| Compound | Symmetry | Case | Method | Remark | Result |
|---|---|---|---|---|---|
| Hf4CN3 | P4/mmm | - | GGA-PBEsol | - | N(E) within ~0.4 eV of EF 0.266 states/eV per atom |
| Sc6Zr2O | C2/m | (100) surface, 5.8 Å film | TM | doubtful: it includes the strain energy of another functional's geometry | surface energy σ 1.60 J m-2 |